Simulation summary

Calculations on a surface Hf atom (bonded to 6 O, and to Cl of the adsorbate; 1.6 Å below the adsorbate-free surface's top heavy atom; one of 2 alike) beside intact adsorbed AlCl3 on hydroxyl-covered monoclinic HfO2(-111) with OH densities of 2.3 nm⁻² (terminal) and 2.3 nm⁻² (bridging) (θ = 0.76 nm⁻²) with r2SCAN ΔSCF on r2SCAN+rVV10 geometries (remark: its lab check passed, but had no case like this; less sure for a transition metal in a compound) yield a XPS chemical shift of Hf 4f7/2 from the substrate component of 0.22 eV, an initial-state contribution to the Hf 4f7/2 core-level shift relative to the substrate peak of 0.14 eV and a final-state term of ΔE_B(Hf 4f7/2) relative to the substrate peak of 0.08 eV.